- tetragonal Ag2CdSiS4 [I-42m], substitutional phosphorus impurity at the sulfur site: r2SCAN, against HSE06's band edges donor energy level below the bottom of the conduction band 1.84 eV, deepest defect transition level, from the nearer of the VBM and CBM 0.92 eV, dopant acceptor level above the VBM 1.18 eV
- monoclinic Ba2Sr3O(O2)4 [C2/m]: HSE06 calculated direct band gap 4.17 eV, calculated band gap in the presence of spin-orbit coupling 4.16 eV
- DyPaO4 [P4/mmm]: r2SCAN (remark: 4f moments left out) net magnetization 0.00 μB/atom
- monoclinic La2AlRhO6 [P21/c]: r2SCAN cell volume per atom 11.7 Å3/atom